Computed values

## Ge-H bond cleavage in Ge(GeH₃)₂(SiH₃)-H (SiGe cluster model) by aqueous OH⁻, with 3 extra explicit water molecules and 1 M etchant, via a direct route with no adduct, other than the lowest route identified
ωB97M-V/SMD//B3LYP-D4 results
remark: this method missed its lab check; ωB97M-V's barriers for Ge and SiGe are far above those from measured etch rates
Gibbs free energy barrier at 25 °C (largest rise from the reactants or any preceding minimum): 135.5 kJ mol⁻¹

## aqueous reaction SiF₃-NHSiH₃ + HF₂⁻ (Si–N scission, SiN_x cluster model), 3 additional explicit waters, etchant concentration 1 mol/L, associative mechanism, alternative to the lowest-energy path located
r2SCAN-D4/SMD//B3LYP-D4 results
remark: this method missed its lab check; the vibrations don't confirm a saddle; ωB97M-V's Si-N barriers are far below those from measured etch rates
Gibbs free energy barrier at 25 °C (largest rise from the reactants or any preceding minimum): 29.3 kJ mol⁻¹

## the aqueous cleavage of the Ge-H bond of GeH(GeH3)2-H (a cluster model of germanium) by OH⁻, 1 further explicit water, etchant at 1 mol/L, an alternative to the lowest path found, direct path with no adduct
ωB97M-V/C-PCM//B3LYP-D4 results
remark: this method missed its lab check; with so few waters the separated reactants lie too high, so the etchant seems too reactive; ωB97M-V's barriers for Ge and SiGe are far above those from measured etch rates
Gibbs free energy barrier at 25 °C (largest rise from the reactants or any preceding minimum): 104.1 kJ mol⁻¹

## oxidative attack of Br₂ on the Ga–P bond of the GaCl₂(H₂O)–PH₂ cluster model of GaP in water, reactants plus 3 explicit H2O, etchant conc. 1 M, multistep oxidative route
ωB97M-V/SMD//B3LYP-D4 results
remark: this method missed its lab check; the metal has fewer neighbors than in many solids, so may react far more easily than its film; the metal may hold too few waters; ωB97M-V's barriers on metals are below measured ones
Gibbs free energy barrier at 25 °C (largest rise from the reactants or any preceding minimum): 37.1 kJ mol⁻¹
log10 of the pseudo-first-order Eyring rate constant per bond in s⁻¹ at 25 °C and 1 mol/L etchant: 6.3

## Si(NH₂)-NH + HF₂⁻ reaction (aq, Si–N cleavage, corner site of the Si₄(NH)₆ cage model of silicon nitride, other corners bearing H), microsolvated by 3 extra waters, 1 mol/L etchant, associative route
ωB97M-V/SMD//B3LYP-D4 results
remark: this method missed its lab check; ωB97M-V's Si-N barriers are far below those from measured etch rates
Gibbs free energy barrier at 25 °C (largest rise from the reactants or any preceding minimum): 38.6 kJ mol⁻¹
log10 of the pseudo-first-order Eyring rate constant per bond in s⁻¹ at 25 °C and 1 mol/L etchant: 6.0
log_10 of the second-order transition-state theory rate constant per bond in M⁻¹ s⁻¹ (25 °C, dilute limit): 6.0

## OH⁻-induced Si–Si cleavage of SiF₃-SiH₃ in water (cluster model for Si), microsolvated by 3 extra waters, 1 mol/L etchant, associative route
ωB97M-V/C-PCM//B3LYP-D4 results
remark: this method missed its lab check
Gibbs free energy barrier at 25 °C (largest rise from the reactants or any preceding minimum): 67.6 kJ mol⁻¹
log10 of the pseudo-first-order Eyring rate constant per bond in s⁻¹ at 25 °C and 1 mol/L etchant: 1.0

## Si-N bond scission by aqueous H₂SO₄ in Si(NH₂)₃-N(SiH₃)₂ (a model cluster for Si3N4), associative mechanism, 3 additional explicit waters, preformed etchant complex at 1 mol/L
ωB97M-V/C-PCM//B3LYP-D4 results
remark: this method missed its lab check; probably overstates the barrier, as another protonated group would leave first; ωB97M-V's Si-N barriers are far below those from measured etch rates
Gibbs free energy barrier at 25 °C (largest rise from the reactants or any preceding minimum): 87.0 kJ mol⁻¹
log10 of the Eyring rate constant per bond (s⁻¹) at 25 °C and 1 M preassociated etchant: -2.5

## Si-N bond breaking by F⁻ (aqueous, SiO_xN_y cluster model Si(OSiH₃)₃-NHSiH₃), microsolvated by 3 extra waters, 1 mol/L etchant, associative route
r2SCAN-D4/SMD//B3LYP-D4 results
remark: this method missed its lab check; ωB97M-V's Si-N barriers are far below those from measured etch rates
Gibbs free energy barrier at 25 °C (largest rise from the reactants or any preceding minimum): 71.5 kJ mol⁻¹
log10 of the pseudo-first-order Eyring rate constant per bond in s⁻¹ at 25 °C and 1 mol/L etchant: 0.3

## NH₃-assisted oxidation by H₂O₂ in water of the Si-Ge bond in a SiH₂(GeH₃)-GeH₃ cluster representing SiGe, stepwise oxidation mechanism, with 3 additional explicit waters, etchant as a preformed complex at 1 M
ωB97M-V/C-PCM//B3LYP-D4 results
remark: this method missed its lab check; ωB97M-V's barriers for Ge and SiGe are far above those from measured etch rates
Gibbs free energy barrier at 25 °C (largest rise from the reactants or any preceding minimum): 97.9 kJ mol⁻¹
log10 of the Eyring rate constant per bond (s⁻¹) at 25 °C and 1 M preassociated etchant: -4.4

## F⁻ attack on a SiF₃-GeH₃ cluster representing SiGe with Si–Ge bond rupture in aqueous medium, microsolvated by 3 extra waters, 1 mol/L etchant, associative route
PBE0-D3(BJ)/SMD//B3LYP-D4 results
remark: this method missed its lab check; ωB97M-V's barriers for Ge and SiGe are far above those from measured etch rates
Gibbs free energy barrier at 25 °C (largest rise from the reactants or any preceding minimum): 55.7 kJ mol⁻¹
log10 of the pseudo-first-order Eyring rate constant per bond in s⁻¹ at 25 °C and 1 mol/L etchant: 3.0

## cleavage of the Ge–Si bond by aqueous HF₂⁻ in the GeH(SiH₃)F-SiH₃ cluster model of SiGe, 3 additional explicit waters, etchant concentration 1 mol/L, associative mechanism, alternative to the lowest-energy path located
r2SCAN-D4/SMD//B3LYP-D4 results
remark: this method missed its lab check; ωB97M-V's barriers for Ge and SiGe are far above those from measured etch rates
Gibbs free energy barrier at 25 °C (largest rise from the reactants or any preceding minimum): 137.2 kJ mol⁻¹

## Zr–O bond cleavage in ZrF₃-OZr(OH)₃ (a cluster model of ZrO₂) by H₂O₂ in aqueous solution with the reagent's O–O bond left intact, 3 additional explicit water molecules, 1 M etchant, pathway in which the metal first binds the incoming group
LC-ωPBE-D3(BJ)/SMD//B3LYP-D4 results
remark: this method missed its lab check; the metal has fewer neighbors than in many solids, so may react far more easily than its film; the metal may hold too few waters; ωB97M-V's barriers on metals are below measured ones; forms with a further bridge, which can be much lower, were left out
Gibbs free energy barrier at 25 °C (largest rise from the reactants or any preceding minimum): 44.7 kJ mol⁻¹
log10 of the pseudo-first-order Eyring rate constant per bond in s⁻¹ at 25 °C and 1 mol/L etchant: 5.0